r²SCAN+U gives BaMnV2O8 (C2/m) an n-type DOS effective mass of 3.8 m_e, an effective density of states in the conduction band at 300 K of 1.8e+20 per cm³, an E(next same-spin CB) − E(lowest CB) of 0.11 eV, an E_CBM(opposite spin) − E_CBM of 0.37 eV, a mh* of 2.6 m_e and a hole DOS mass mdh of 4.1 m_e. DFT (r2SCAN) predicts that PaMg3Rb2F12 (R-3m, no. 166) has an E_f of -3.73 eV per atom. DFT (r2SCAN) gives AgPt4Ba2Sb3 (P-4m2, no. 115) a Drude plasma energy ħΩ_p of 4.03 eV, a Fermi velocity vF (rms) of 6.02 ×10⁵ m/s, an electrical resistivity times electron MFP of 18.9 ×10⁻¹⁶ Ω m², an ωp,min of 3.08 eV, a maximum plasma energy ħω_p of 4.42 eV and a ρ0λ along the best axis of 15.5 ×10⁻¹⁶ Ω m². DFT (r2SCAN) gives InPd3Hf2 (Cmmm, no. 65) a bare conduction-electron plasma energy Ep of 3.90 eV, a lowest unscreened intraband plasma energy over electric-field directions of 2.60 eV, a lowest bulk plasmon energy of 12.49 eV, a quasi-static Q_LSPR (−ε1/ε2) at 633 nm of 0.29, a solar absorptance αs (opaque) of 44 % and a light transmittance τv of a 10 nm layer of 41 %. r²SCAN+U+rVV10 gives GaFe2Cl8 (Cm, no. 8) an n-type DOS effective mass of 5.4 m_e, an effective density of states in the conduction band at 300 K of 3.2e+20 per cm³, an E(next same-spin CB) − E(lowest CB) of 0.02 eV, an E_CBM(opposite spin) − E_CBM of 1.77 eV, a mh* of 8.6 m_e and a hole DOS mass mdh of 6.7 m_e. r²SCAN+rVV10 predicts that Sn4Te3S (R-3m) has an ε1 at 633 nm of -4.9 and an imaginary relative permittivity (2nk) at 633 nm of 50. r²SCAN+U+rVV10 gives CrCo2KCl8 (R-3, no. 148) a net magnetic moment μ of 0.25 μ_B/atom. r²SCAN+rVV10 gives ZrK2I2Cl4 (I4/mmm, no. 139) a hole effective mass in the ab plane of 2.5 m_e and a c-axis hole mass mh,c of 0.82 m_e. DFT (r2SCAN) gives InCuGd (P-62m, no. 189) a modulus of rigidity (G) of 43.8 GPa, a Young modulus of 111 GPa, a Poisson's ratio σ of 0.27, a calculated density of 8.71 g/cm^3, a bulk modulus −V(∂P/∂V) of 80.2 GPa and a universal anisotropy factor AU of 0.73. DFT (r2SCAN) gives Sn4InAg3Ca2 (P-4m2, no. 115) an E_f of -0.31 eV per atom. r²SCAN+U gives CaFeO5As (P212121, no. 19) an average atomic basin volume of calcium from Bader analysis of 12.4 Å³, an average atomic basin volume of iron from Bader analysis of 7.8 Å³, an average atomic basin volume of arsenic from Bader analysis of 7.6 Å³ and an average atomic basin volume of oxygen from Bader analysis of 14.6 Å³. DFT (r2SCAN) gives Al5CuTi6 (Cmmm, no. 65) an average net Bader charge per Ti atom of 0.86 e, an average net Bader charge per Cu atom of -1.46 e and an average net Bader charge per Al atom of -0.74 e. DFT (r2SCAN) gives MnCr3W2 (R-3m, no. 166) a Vzz(Mn) of -2.45 ×10²¹ V/m², an electric field gradient asymmetry η at the manganese nucleus of 0.25, a Mn quadrupolar coupling magnitude of 19.6 MHz and a highest pure quadrupole resonance frequency of manganese of 5.79 MHz. DFT (r2SCAN) predicts that pyrite-type OsS2 has a modulus of rigidity (G) of 152 GPa, a Young modulus of 366 GPa, a Poisson's ratio σ of 0.21, a calculated density of 9.42 g/cm^3, a bulk modulus −V(∂P/∂V) of 208 GPa and a universal anisotropy factor AU of 0.38. In experiments on OsS2 (Pa-3), the density is 9.47 g/cm³ (cubic). DFT (r2SCAN) gives NiCo2Ti5Zr2 (P4/mbm, no. 127) an average atomic basin volume of zirconium from Bader analysis of 18.8 Å³, an average atomic basin volume of titanium from Bader analysis of 12.5 Å³, an average atomic basin volume of cobalt from Bader analysis of 20.0 Å³ and an average atomic basin volume of nickel from Bader analysis of 21.1 Å³. DFT (r2SCAN) gives Cu2GeSiAs4 (I-4, no. 82) a bare conduction-electron plasma energy Ep of 3.93 eV, a lowest unscreened intraband plasma energy over electric-field directions of 3.81 eV, a lowest bulk plasmon energy of 17.03 eV, a solar absorptance αs (opaque) of 54 %, a light transmittance τv of a 10 nm layer of 57 % and a hyperbolic spectral bandwidth Δ(ħω) of 0.00 eV. GW (G₀W₀@r²SCAN) gives VCr2ScO6 (R3, no. 146) a calculated VBM–CBM gap of 1.74 eV. r²SCAN+rVV10 gives C30H22Cl4CuN8O4 (P-1, no. 2) a compression modulus of 14 GPa. DFT (r2SCAN) gives La2IrAgC (P4/mmm) a cell volume per atom of 22.5 Å^3/atom. r²SCAN+U gives Rh2CoO4 (Fd-3m, no. 227) a net magnetic moment μ of 0.00 μ_B/atom. DFT (r2SCAN) predicts that AgSbOSe (P21, no. 4) has a calculated minimum vertical gap between the valence and conduction bands of 1.51 eV and a bandgap calculated with spin–orbit coupling (SOC) of 1.06 eV. DFT (r2SCAN) predicts that PdLa5Ge2 (Pbam, no. 55) has a cell volume per atom of 29.7 Å^3/atom. hybrid DFT (HSE06) predicts that Sr3EuN2I2 (P3m1) has a calculated minimum vertical gap between the valence and conduction bands of 1.62 eV. r²SCAN+rVV10 predicts that C3H8Cl5N2NaO2Os (P-1, no. 2) has an E_f of -0.68 eV per atom.